Formula	Space group	Case	Functional	Remark	Result
Pd4Cu3In2(001)	C2/m	slab thickness = 15.9 Å	r2SCAN	-	mean nearest-neighbour distance 2.619 Å; vertical distance between the film's topmost and bottommost nuclei 14.69 Å; shortest interatomic distance 2.479 Å
Sr5Ca2	C2/c	-	WC	-	D(E) averaged from about 0.4 eV below to about 0.4 eV above E_F 1.404 states/eV per atom
Ta4FePt(101)	P4/mcc	slab thickness = 3.9 Å	PBEsol	-	D(E) averaged from about 0.2 eV below to about 0.2 eV above E_F 1.134 states/eV per atom
Y5Pt4	C2/m	-	PET-OMAD-S (machine-learned potential)	-	V/N 23.4 Å3/atom
LaCuAlSi2	I-4m2	-	r2SCAN+SOC	-	calculated VBM–CBM gap 0.00 eV
Y2Tl2SSe3	P3m1	point defect v_Y (q = 0) (next to 6 Se), 32 atoms/cell	DD-r2SCANH	doubtful	total magnetic moment per cell 0.999 μ_B
K2HgTe2	C2/m	(010) surface, 10.6 Å film	HSE06	-	electron affinity χ 2.59 eV
Li2BrI	Cm	(010) surface, 4.3 Å film	PBEsol	-	valence band maximum below the vacuum level 6.84 eV
Ti5Mo2C7	R-3m	-	PET-OMAD-S (machine-learned potential)	-	G_H 151.6 GPa; Hill-averaged Young's modulus 384.5 GPa; stiffness matrix element C11 474.1 GPa; stiffness matrix element C12 157.5 GPa; stiffness matrix element C13 195.8 GPa; stiffness matrix element C33 443.9 GPa
MgTi2C	R-3m	(11-20) surface, 7.7 Å film	r2SCAN	-	mean nearest-neighbour distance 2.290 Å; vertical distance between the film's topmost and bottommost nuclei 6.149 Å; shortest interatomic distance 1.962 Å
Fr2Ni3S4	Fmmm	point defect Fr_i (q = 0), 36-atom supercell, referenced to the pure elements	r2SCAN	-	E_f 1.66 eV
Ta2WGe3Si3	C2	-	r2SCAN	-	D(E) averaged from about 0.2 eV below to about 0.2 eV above E_F 0.243 states/eV per atom
Y8BTe4S3	R-3m	Se substituting for S, 1 in 6	LDA	doubtful: it includes the strain energy of another functional's geometry	substitution energy 0.77 eV
Rh3Ni2CuAl6(001)	C2/m	slab thickness = 18.7 Å	MACE-MPA-0 (machine-learned potential)	-	surface energy per unit area 1.53 J/m2
KBa2BiO5(100)	Immm	slab thickness = 8.6 Å	vdW-DF2	-	electron affinity χ 2.55 eV
GaAl2As3	P3m1	Si substituting for As (next to 1 Al and 3 Ga), 1 in 12	PBEsol	doubtful	total magnetic moment per cell 0.188 μ_B; highest spin moment of any atom 0.020 μ_B
K2HSBr	P21/m	-	r2SCAN+D4	-	directionally averaged hole effective mass (harmonic mean) 1.946 m₀
BaPdIn	C2/m	-	vdW-DF2	-	D(E) averaged from about 0.2 eV below to about 0.2 eV above E_F 0.680 states/eV per atom
LaSeO3F(010)	P-1	slab thickness = 13.4 Å	HSE06	-	calculated VBM–CBM gap 5.25 eV
In3AlP3Sb	Cm	point defect H_i (q = 0), 32-atom supercell, referenced to the pure elements	HSE06	doubtful: it includes the strain energy of another functional's geometry	E_f 1.59 eV
Sc3Ru3Ge2Si	P-62m	point defect Sc_Ru (q = 0), 27-atom supercell, referenced to the pure elements	r2SCAN	-	E_f 1.40 eV
Pt8PdCu2	P-1	neutral Cu vacancy, 33-atom cell, from the pure elements	PBEsol	-	E_f 1.42 eV
Pt2Ag3(10-11)	R-3m	slab thickness = 9.6 Å	r2SCAN+SOC	-	workfunction 4.76 eV
TiPdGe	P-62m	point defect Sb_Pd, doped with 16.7% antimony	r2SCAN	-	c 3.789 Å; mean dopant-site bond length (CN = 4) 2.750 Å; change in cell volume per atom 3.964 %
Ca2Au4AgGa3	P-4m2	-	r2SCAN	-	D(E) averaged from about 0.4 eV below to about 0.4 eV above E_F 0.382 states/eV per atom
AgBSe2	-	point defect Ge_B in a sheet, substituted fraction x = 1/8	PBEsol	-	substitution energy 0.47 eV
AlB3N4	P-43m	point defect N_i (q = 0), 32 atoms/cell	PBEsol+SOC	-	total magnetic moment per cell 0.972 μ_B; highest spin moment of any atom 0.313 μ_B; maximum absolute local orbital moment 0.000 μ_B
Au6Si	P4/mmm	point defect N_i (q = 0), 28 atoms/cell	HSE06	-	D(E) averaged from about 0.4 eV below to about 0.4 eV above E_F 0.254 states/eV per atom
In3As2Sb(110)	Cmc21	slab thickness = 4.3 Å	r2SCAN	-	valence band maximum below the vacuum level 5.39 eV
Ca2Pd2Bi(010)	C2/c	slab thickness = 5.6 Å	vdW-DF	doubtful	D(E) averaged from about 0.2 eV below to about 0.2 eV above E_F 0.384 states/eV per atom
Ni3Si(100)	I4/mmm	slab thickness = 3.5 Å	r2SCAN	-	workfunction 4.71 eV
Rh5AgIn4(110)	P4/mmm	slab thickness = 9.0 Å	HSE12s	-	D(E) averaged from about 0.2 eV below to about 0.2 eV above E_F 0.473 states/eV per atom